| crystal | system | method | remark | result |
|---|---|---|---|---|
| SiH2I2 adsorbed on Si-terminated PtSi(011) (axes b < a < c) precovered with 3.8 CH3 per nm² | in-plane cell area 1.58 nm² | rev-vdW-DF2 | this method missed its lab check on clean surfaces; it binds differently on the clean surface | adsorption energy penalty vs. the clean surface (positive = weaker binding) 0.00 eV |
| amorphous Ga-Zn-O with Ga:Zn = 1:1 | O atom (bonded to 2 Ga and 1 Zn at 1.83 to 1.93 Å), sample 3, generated by quenching, no defect introduced | HSE06 on r2SCAN geometries | such values missed their lab check; a learned potential made the glass | ¹⁷O quadrupolar coupling constant C_Q 6.30 MHz |
| a shorted capacitor of polar (Pca21) HfO2 (001) between Ti-ended TiN(111) electrodes | 8 cation planes thick, rock-salt TiN strained to fit the film, abrupt single-domain model, polarization counted from cubic fluorite, with 1/2 O removed and 1/2 F added for each outermost cation at its top interface, at the bottom electrode | PBEsol with a finer k-mesh on r2SCAN+rVV10 geometries | the same calculation in r2SCAN+rVV10 missed its lab check; includes any change in the interface's bonding | n-type SBH difference between polarization states (away from minus toward the electrode) -0.18 eV |
| Ir(acac)(CO)2* → Ir(CH3C(O)CC(CH3)O)(CO)2* + H* on Ir(111) with 23.0 preadsorbed B atoms per nm² | 1.61 nm² cell, acac: acetylacetonate | optB88-vdW//rev-vdW-DF2 | the same calculation in rev-vdW-DF2 missed its lab check on clean surfaces' barriers; the layer has a lower arrangement that the search missed; the search may have missed a lower arrangement of the layer | activation barrier relative to the adsorbed reactant 2.44 eV; transition-state energy relative to the gas-phase reactant -0.11 eV; E_TS(covered) − E_TS(clean), both relative to the gas phase 1.67 eV |